According to r²SCAN+rVV10, a gain peak (mostly the Si-H stretch of SiH bonded to Ge and two Si) in the infrared difference spectrum (after less before, reacting groups only, field normal to the surface, 20 cm-1 line width) of the step SiH2Cl2(g) → SiHCl2* + H* (at the two atoms of one dimer (bare Si and bare Ge)) on bare Si(001) slab with the (2×1) reconstruction (2.4 nm² cell) (remark: not checked against measurements; the product may have lower forms) has a per-cell gain in infrared absorption intensity, given as that of one equally tall line of 8.4 km/mol.

At the r²SCAN+rVV10 level, a gain peak (mostly the umbrella of CH3 bonded to Si) in the infrared difference spectrum (after less before, reacting groups only, field normal to the surface, 20 cm-1 line width) of the step O-H* + SiMe3(OEt) → O-SiMe2(OEt)* + CH4 on a-SiO2 terminated by OH at an areal density of 4.1 nm⁻² (1.5 nm² cell) (remark: not checked against measurements; one small patch, and a learned potential made the glass; the product may have lower forms) shows a per-cell gain in infrared absorption intensity, given as that of one equally tall line of 27 km/mol.